Calculated properties

Q: What does HSE06 give for AuLi2NaI4 [I-42m, no. 121]?
A: The computed band gap is 3.5 eV.

Q: What does r2SCAN give for ZnAgAsO4 [I-4, no. 82] (under biaxial strain of +1.5% in the (001) plane)?
A: The a-axis lattice constant is 5.123 Å, the cell length c is 7.741 Å, the calculated density is 5.103 g/cc, the ⟨dNN⟩ is 1.835 Å and the relative change in the (001) interplanar spacing is -3.331 %.

Task: estimate the LDA result for Bi2ScAlO6 [R-3].
Answer: computed band gap 2.6 eV

Q: What does MVS give for IrCsS2 [R3m, no. 160]?
A: The me* is 0.50 m_e.

Task: estimate the PBEsol result for HgCs2GeSe4 [I-42m, no. 121] (uniaxial strain ε = -3.6% along [110]).
Answer: atomic volume 31 Å³ per atom

Task: estimate the r²SCAN+SOC result for Cu5Ag [P4/mmm, no. 123] (uniaxial strain ε = +0.75% along [110]).
Answer: atomic volume 12 Å³ per atom

Q: What does PBEsol give for Al2Pt2CoLa [Cccm, no. 66] (remark: doubtful)?
A: The density of states N(E) averaged over approximately EF ± 0.4 eV is 0.506 states/eV per atom.

Q: What does PBEsol give for Li2PtO3 (lithium platinate) [C2/m, no. 12]?
A: The me* is 1.22 m_e.